Calculated properties

Compound  Symmetry  Theory  Result
sodium gold fluoride NaAuF2  P63/mmc, #194  PBEsol+D3(BJ)  formation enthalpy -1.42 eV/atom
Mn2BaPAs  I4mm, #107  M06-SX  magnetic moment per atom 1.65 μB/atom